Calculated properties

Calculations on near-interfacial V_O defect containing 2 added H atoms, a-SiO$_{2}$ on a-InGaZnO$_{4}$ (distance from interface 1 into the amorphous InGaZnO$_{4}$: 3.3 Å) with HISS (remark: one site in one model; includes a wider rearrangement of the stack; a lower structure may be missing; the passivant doesn't stay bonded at the defect; an unsure charge correction; not checked against measurements) yield a passivation reaction energy (negative if exothermic) exchanging atoms with H2 molecules (Fermi level at mid-gap of amorphous InGaZnO4) of -3.49 eV.